Simulation summary

a-InGaZnO4 (cooling rate 270 K/ps), O atom (bonded to 2 In and 1 Zn at 1.88 to 2.07 Å), defect-free, quenched sample 8; r2SCAN with semicore states (remark: such values missed their lab check; a learned potential made the glass); ¹⁷O C_Q 5.05 MHz